crystal  space group  case  functional  remark  result
tetragonal Ga3 Zr1  I4/mmm  -  r2SCAN  -  density 7.31 g/cm³; energy above competing phases 17 meV/atom; cohesive energy 4.06 eV/atom; states at Fermi level 0.26 per eV per atom
NiPt2InSb2  P63/mmc  -  r2SCAN  -  formation energy -0.47 eV/atom
orthorhombic As2 Cs2 Ga1 Na1(100) slab  Ibam  -  r²SCAN+rVV10  -  semilocal ionisation energy 2.22 eV; semilocal electron affinity 0.66 eV
orthorhombic C2 N6 Ru1  Fmm2  -  r2SCAN  -  density 2.32 g/cm³; energy above competing phases 88 meV/atom; cohesive energy 5.50 eV/atom
monoclinic Rh1 Sm4 Sn4(001) slab  C2/m  -  PBEsol  -  surface energy 1.00 J/m2
La6Ac2O10NF  P2/m  -  HSE06  -  calculated band gap 3.52 eV
Rb2HgH4  Cmcm  (001) surface  r2SCAN  perhaps lowered by a distortion  surface energy 0.20 J/m2
cubic Po1 Ru1 Zr1(110) slab  F-43m  -  r2SCAN  -  ionization energy 3.84 eV